DFT results

Compound & Case & Functional & Remark & Result \\
\hline
a-In–Ga–Zn–O with cation ratio In:Ga:Zn = 1:1:2 & 18 Ga atoms, no defects, quench #2 & HSE06 on r2SCAN geometries & such values missed their lab check; a learned potential made the glass & mean absolute C_Q(⁷¹Ga) (all sites) 16.1 MHz; mean absolute ⁷¹Ga quadrupolar coupling constant C_Q over the 16 sites coordinated by 4 O atoms 16.9 MHz \\
melt-quenched amorphous InGaZnO4 (quench rate 3 K/ps) & 24 Ga atoms, no defects, quench #7 & r2SCAN with semicore states & such values missed their lab check; a learned potential made the glass & mean absolute C_Q(⁷¹Ga) (all sites) 17.3 MHz; mean absolute ⁷¹Ga quadrupolar coupling constant C_Q over the 17 sites coordinated by 4 O atoms 17.5 MHz; mean absolute ⁷¹Ga quadrupolar coupling constant C_Q over the 7 sites coordinated by 5 O atoms 16.7 MHz \\
a-GaZnO (Ga:Zn = 1:2) & 24 Ga atoms, no defects, quench #2 & HSE06 on r2SCAN geometries & such values missed their lab check; a learned potential made the glass & mean absolute C_Q(⁷¹Ga) (all sites) 17.5 MHz; mean absolute ⁷¹Ga quadrupolar coupling constant C_Q over the 22 sites coordinated by 4 O atoms 17.3 MHz \\
a-GaZnO (Ga:Zn = 2:1) & 48 Ga atoms, no defects, quench #1 & HSE06 on r2SCAN geometries & such values missed their lab check; a learned potential made the glass & mean absolute C_Q(⁷¹Ga) (all sites) 15.6 MHz; mean absolute ⁷¹Ga quadrupolar coupling constant C_Q over the 37 sites coordinated by 4 O atoms 15.9 MHz; mean absolute ⁷¹Ga quadrupolar coupling constant C_Q over the 11 sites coordinated by 5 O atoms 14.6 MHz \\
amorphous In-Ga oxide (In:Ga = 3:1) & 18 Ga atoms, defect-free, quenched sample 4 & LAK on r2SCAN geometries & such values missed their lab check; a learned potential made the glass & mean absolute C_Q(⁷¹Ga) (all sites) 15.3 MHz; mean absolute ⁷¹Ga quadrupolar coupling constant C_Q over the 10 sites coordinated by 4 O atoms 15.3 MHz; mean absolute ⁷¹Ga quadrupolar coupling constant C_Q over the 7 sites coordinated by 5 O atoms 16.4 MHz \\
a-In–Ga–Zn–O with cation ratio In:Ga:Zn = 1:2:1 & 36 Ga atoms, no defects, quench #4 & LAK on r2SCAN geometries & such values missed their lab check; a learned potential made the glass & mean absolute C_Q(⁷¹Ga) (all sites) 16.1 MHz; mean absolute ⁷¹Ga quadrupolar coupling constant C_Q over the 25 sites coordinated by 4 O atoms 16.1 MHz; mean absolute ⁷¹Ga quadrupolar coupling constant C_Q over the 11 sites coordinated by 5 O atoms 16.0 MHz \\
a-InGaO (In:Ga = 2:1) & 24 Ga atoms, no defects, quench #1 & LAK on r2SCAN geometries & such values missed their lab check; a learned potential made the glass & mean absolute C_Q(⁷¹Ga) (all sites) 18.2 MHz; mean absolute ⁷¹Ga quadrupolar coupling constant C_Q over the 15 sites coordinated by 4 O atoms 18.1 MHz; mean absolute ⁷¹Ga quadrupolar coupling constant C_Q over the 9 sites coordinated by 5 O atoms 18.3 MHz \\